First-principles data

Crystal  Space group  System  Theory  Remark  Result
all-amorphous HfO2-on-SiO2 stack  -  Si atom (bonded to 4 O at 1.60 to 1.64 Å; 7.4 Å from the defect's centre; 1.5 Å into the amorphous SiO2 from the interface) at interstitial H (charge +1; 5.7 Å into the amorphous SiO2 from the interface) in a stack  PBEsol ΔSCF on HSE06 geometries  atoms' shifts narrowly missed their lab check; one small model of the interface; the frozen core made Si's shifts 12% too large in test molecules  ΔEB(Si 2p) referenced to the average line position inside the a-SiO2 layer without the defect 0.03 eV; Si 2p initial-state shift with respect to the average binding energy in the interior of the amorphous SiO2 without the defect 0.20 eV; final-state term in ΔEB(Si 2p), taking the interior mean of the defect-free amorphous SiO2 as zero -0.17 eV
cleavage of the Si–Br bond by water, assisted by HF, in the SiH2(SiH3)–Br cluster model of halogen-etched silicon in aqueous solution  -  with 3 extra explicit water molecules and 1 M etchant, via an associative route  B3LYP-D4/C-PCM  this method missed its lab check; rough, as its top isn't a saddle  Gibbs energy change at 25 °C on going from the structure at the foot of the ωB97M-V barrier to the one at its top 34.9 kJ mol⁻¹
MoC (molybdenum monocarbide)  P-6m2  vacancy-mediated cobalt diffusion, substitutional on the C site, paired with V_C  PBEsol on r2SCAN geometries  the same calculation in r2SCAN missed its lab check  Ea for diffusion at constant cv 1.66 eV
amorphous Al2O3 with 7.2 F per nm²  -  surface Al atom (bonded to 2 F and O, and to 2 F of the adsorbate; level with the adsorbate-free surface's top heavy atom) beside reacted MoF6 (turned into F6MoO (with O from the slab, on Al)), coverage 0.90 per nm²  PBEsol ΔSCF on r2SCAN+rVV10 geometries  its lab check passed, but had no case like this; one small patch, and a learned potential made the glass; the surface is metastable, as it has a lower form; its calibration, in a metal, may not carry over; other products may be lower  Al 2p3/2 XPS binding energy referred to the vacuum level of the surface before adsorption and calibrated to a single measured peak 81.48 eV
Sc-substituted wurtzite GaN (41.7% cation-site substitution)  -  (0001) film, in-plane biaxial strain 0%, a single quasi-random Ga28Sc20N48 configuration  r2SCAN+rVV10  -  ECN of Ga 4.0; d_mean(Ga), bond length 1.965 Å; ECN of Sc 4.0; d_mean(Sc), bond length 2.078 Å; ECN of N 3.9; d_mean(N), bond length 2.004 Å
Au  Fm-3m  1/2⟨110⟩ 60° dislocation, Burgers vector 1/2⟨110⟩, line along ⟨110⟩, glide plane (111), dipole array with cores 22 Å apart  RPBE on PBEsol geometries  not checked against measurements  total dislocation energy per unit length, core plus elastic 0.226 eV/Å
TaSi2  P6222  Ni migration by the vacancy mechanism, on Si's site, paired with a vacancy of Si  RPBE on r2SCAN geometries  not checked against measurements; activation energies built on it missed their lab check  migration energy along [001] 0.98 eV; upper bound on the migration barrier for three-dimensional diffusion 1.06 eV; highest saddle-point energy for solute jumps, relative to the most stable solute–vacancy pair 0.98 eV
the gas-phase dissociative electron attachment e⁻ + CBr2I2 → CBrI2 + Br⁻  -  -  CCSD(T)//ωB97X-D3(BJ)  not checked against measurements  0 K thermochemical limit for the reaction -1.08 eV